With the study of doping limits (r²SCAN+rVV10, against HSE06's band edges), we obtain for LiNbN₂ (Pnma, no. 62) an n-type doping limit below the CBM of -0.41 eV and a VBM-referenced Fermi energy at the hole-doping limit of 1.29 eV.

Calculations on Cs₁₂CrIr₃F₂₈ (Immm, no. 71) with DFT (r2SCAN) yield a mean atomic volume of 20 Å3/atom.

With DFT (r2SCAN), we obtain for the TlY₃N₂ (0001) surface (P6₃/mmc, no. 194) an E_surf of 1.5 J/m^2.

Calculations on MgMn₄O₈ (P1̄, no. 2) with hybrid DFT (HSE06) yield a calculated bandgap of 2.6 eV.

With DFT (r2SCAN), we obtain for Zr4MoZn3 (P4/mmm) a ΔEf of -0.3 eV atom⁻¹.

Calculations on Ba2CaMgAl2F14 (C2/c) with r²SCAN+rVV10 yield a total magnetic moment per atom of 0.0 μB per atom.

Calculations on Er₂(CN₂)NBr (Cmmm, no. 65) with hybrid DFT (HSE06) (remark: 4f levels left out) yield a calculated bandgap of 2.9 eV.

Calculations on gamma2-Mn5Al8 (R3m) with r²SCAN, from the Fermi surface yield an average plasma frequency of 1.61 eV.

With DFT (r2SCAN), we obtain for Ca3Ta2O8 (I41/a) a theoretical density of 5.93 g cm⁻³, a ΔE vs. competing phases of 25 meV atom⁻¹ and a cohesive energy Ec of 6.76 eV atom⁻¹.

With r²SCAN+rVV10, we obtain for RhGe₇Te₁₆ (C2, no. 5) a total magnetic moment per atom of 0.0 μB per atom.

Calculations on the Hf₃GaC₂ (101̄1) surface (P6₃/mmc, no. 194) with DFT (r2SCAN) yield an E_surf of 2.3 J/m^2.

Calculations on MgGa₂SiN₄ (Pmn2₁, no. 31) with the study of doping limits (r²SCAN, against HSE06's band edges) yield a VBM-referenced Fermi energy at the hole-doping limit of 1.65 eV, an n-type doping limit below the CBM of 0.65 eV and a larger of the doping-limit offsets EC − E_lim(n) and E_lim(p) − EV of 1.65 eV.

Calculations on Pd₂Zn (Pnma, no. 62) with DFT (r2SCAN) yield a mean atomic volume of 14 Å3/atom.

With DFT (r2SCAN), we obtain for HfRh₆Al₅ (Cmmm, no. 65) a ΔEf of -1.1 eV atom⁻¹.

Calculations on Ag₃Ni₃TeO₈ (C2/m, no. 12) with DFT (r2SCAN) yield a ΔEf of -0.9 eV atom⁻¹.

With r²SCAN+rVV10, we obtain for Zr₃Te₂S₄ (P3̄m1, no. 164) a calculated bandgap of 0.0 eV.

With DFT (r2SCAN), we obtain for Ag₂HgGeTe₂S₂ (Fmm2, no. 42) (treated as non-magnetic) a calculated bandgap of 0.0 eV.

Calculations on KFeSiO₄ (P31c, no. 159) with hybrid DFT (HSE06) yield a calculated bandgap of 4.7 eV.

Calculations on Bi₂P₄O₁₃ (C2/c, no. 15) with r²SCAN+rVV10 yield a modulus of rigidity of 39 GPa and a Young's modulus E of 95 GPa.

Calculations on HfZrO4 (P21212) with hybrid DFT (HSE06) yield a mean atomic volume of 12 Å3/atom.

Calculations on PbGe₂₆Te₂₇ (Fm3̄m, no. 225) with HSEsol yield a mean atomic volume of 26 Å3/atom.

Calculations on a neutral N vacancy in Sc3N2 (R-3m) with r²SCAN with the RPA's correction yield a RPA-corrected E_f(V_N) of 4.63 eV.

With r²SCAN+rVV10, we obtain for the (100) surface of Cu2ZrTe3 (C2/m) a vacuum work function of 4.5 eV.

Calculations on the Heusler Co₂FeGe (110) surface (Fm3̄m, no. 225) with DFT (r2SCAN) yield an E_surf of 2.0 J/m^2.